Crystal, Case, Theory, Remark, Result
"substrate-free HfO2 film 6 cation layers thick, cut parallel to the (010) plane of the antipolar Pbca crystal", "Miller indices referred to a 10.0 × 5.2 × 5.0 Å cell, clean surface", LDA on r2SCAN+rVV10 geometries, not checked against measurements; it may have no barrier to the lower form; only metastable, surface energy σ (mean of both faces) 2.0 J/m²; E_rel (reference: bulk monoclinic P21/c) 561.1 meV per cation; abs(E_vac(top face) − E_vac(bottom face)) 0.00 eV
"an As dangling bond (backed by one As, one Ga and one In) with Se in place of the As near the interface of Al2O3 on As-terminated In0.5Ga0.5As(001)", "0.9 Å into the In0.5Ga0.5As from interface 1, the upper As-terminated (001) face of In0.5Ga0.5As against Al2O3", HSE, one site in one model; not checked against measurements, passivation reaction energy (negative if exothermic) exchanging atoms with trigonal Se and grey As (Fermi level at mid-gap of In0.5Ga0.5As) -1.07 eV
bare bixbyite In2O3(111), "etch step Br2(g) → Br (on 1 O) + Br (on 2 In) (Br2 breaking its Br-Br bond), 1.78 nm² cell", r2SCAN+rVV10, so low a frequency is only rough, lower bound on the imaginary frequency of the transition state 59 cm^-1
the reaction CH2C* → CH2* + C* on Al-terminated Ni2Al3(10-11), -, rev-vdW-DF2, -, "C–C distance at the transition state (breaking bond) 2.53 angstrom; ν‡ (magnitude of the imaginary frequency, fixed slab) 327 cm^-1; net adsorbate charge at the transition state from Bader analysis -3.26 e; ZPE correction to the forward barrier -0.08 eV"
complexation reaction [WO(OH)3(H2O)2] + C2H4O2 ⇌ [WO(C2H3O2)(OH)2(H2O)2] + H2O in aqueous medium, "ligand, in any protonation state: acetate", LC-ωPBE-D3(BJ)/SMD//B3LYP-D4 with no outer waters, "not checked against measurements, and ωB97M-V/SMD's mean absolute error on binding constants is 9.3 log units", decimal logarithm of the equilibrium constant K at 25 °C 3.3
"hydroxylated α-cristobalite SiO2(101) (single silanols, 4.9 OH/nm²)", "O atom (in C5H5O3Ru; bonded to O and C; one of 2 alike) of the adsorbed product of the step O-Ru(C5H5)* + O3 → O-Ru(C5H5O3)* (earlier: RuCp2 binds at O-H and loses Cp as CpH), coverage 0.61 × 10¹⁴ cm⁻²", HSE06 ΔSCF on r2SCAN+rVV10 geometries, not checked against measurements; the product may have lower forms, O 1s core-electron binding energy shift (ΔCEBE) relative to O bound to O in an isolated O3 molecule -2.45 eV
Ir(CH2CHCH2)3 adsorbed on Ir(111) precovered with 5.0 CH3C per nm², 1.61 nm² cell, optB88-vdW//rev-vdW-DF2, the same calculation in rev-vdW-DF2 missed its lab check on clean surfaces, binding energy to the surface (negative if bound) -0.77 eV
conversion of adsorbed CH3OH to adsorbed CH3O plus adsorbed hydrogen on Ru(0001) covered beforehand by 1.3 hfac per nm², "1.59 nm² cell, hfac: hexafluoroacetylacetonate", RPBE//rev-vdW-DF2, not checked against measurements, ΔEr (each adsorbed species calculated separately) -0.40 eV
transition state of the gas-phase reaction Hf(CH3)2Cp2 + SiH3OSiOSiH3 → Hf(Si(CH3)(OSiH3)2)(CH3)Cp2, "singlet path; second reactant: a molecular model of a twofold Si, which is a silylene; surface modeled: silica", ωB97X-D3(BJ), -, d(Hf–C) of the breaking bond 2.28 angstrom; Mayer bond order (MBO) of the Hf–C bond being broken 0.97; bond-forming Hf···Si distance 3.56 angstrom; Mayer bond order (MBO) of the Hf–Si bond being formed 0.22; bond-forming Si···C distance 2.88 angstrom; Mayer bond order (MBO) of the Si–C bond being formed 0.13
Ga2O3 in the amorphous phase, "Ga atom (bonded to 4 O; 3.28 Å from the defect) at an O vacancy with one H 2.5 Å away (charge -1; as H on metal; the missing O was bonded to 3 Ga; the metals nearest to the vacant site are Ga at 1.1 Å, Ga at 1.6 Å, Ga at 2.5 Å, Ga at 3.1 Å and Ga at 3.4 Å)", r²SCAN, "not checked against measurements; a learned potential made the glass; metals trap two of the electrons; without the cell's charged background, about 0.2 eV higher per unit of positive charge; with the core hole its sign may differ", initial-state Ga 1s binding energy relative to the average for gallium in the defect-free film 0.03 eV; initial-state Ga 1s core-level binding energy shift relative to the same atom in the defect-free structure 0.13 eV
amorphous SiOCN with 11% H (modelled as Si40O40N18C10H14), "reaction Si-C + CH3OH → Si-OCH3 + H-C of one molecule with one Si-C bond, at one 1.98 Å bond picked for a low transition state and for a low product, with the attacked Si bonded to 2 O, 1 N and 1 C, and the leaving C to 2 H and 2 Si at angles of 97°, 109° and 140° to the bond", r2SCAN on r2SCAN+rVV10 geometries, not checked against measurements; the glass is a bond-switching model, initial-state energy (molecule next to the bond) referenced to the free gas and the bare glass 0.68 eV
AlCl2I(ads) → AlClI(ads) + Cl(ads) on Al/Cu-terminated θ-CuAl2(101), -, r2SCAN+rVV10//rev-vdW-DF2, this method puts whole depositions too far uphill, ΔEr (each adsorbed species calculated separately) -0.04 eV
SiO2/Si(001) interface, "O atom (bonded to 2 Si at 1.60 to 1.66 Å with an angle of 136°; 3.3 Å from the defect's centre; 0.6 Å into the Si from the interface) at a Si dangling bond (backed by three Si, a model of the Pb1 centre) with P in place of the Si (charge 0; 0.6 Å into the Si from the interface) in a stack", HSE06 ΔSCF, atoms' shifts narrowly missed their lab check; one small model of the interface, change in the same atom's O 1s binding energy on introducing the defect 0.06 eV
H atom adsorbed on Rh(211) precovered with 2.2 methylcyclopentadienyl (MeCp) groups per nm², slab cell with a surface area of 1.78 nm², optB88-vdW//rev-vdW-DF2, the same calculation in rev-vdW-DF2 missed its lab check on clean surfaces; the clean surface's cell may differ in width, adsorption energy relative to that on the clean surface (positive = destabilized) 0.07 eV
"rearranged fluorinated wurtzite-type ZnO(10-10) with surface F, after 2-for-1 replacement of oxygen by fluorine (3.0 O replaced per nm²)", 1.34 nm² slab cell, rev-vdW-DF2//r2SCAN+rVV10, "a rebuilt layer, which a real surface needn't reach", "E_vac(modified) − E_vac(unmodified), each relative to the potential deep in the slab 0.40 eV"
the reaction CH3N(CH2)CH3* → CH3N(CH2)CH2* + H* on Al/Cu-terminated η2-CuAl(001) (axes b < c < a), -, rev-vdW-DF2, not checked against measurements, ΔEr (each adsorbed species calculated separately) 0.01 eV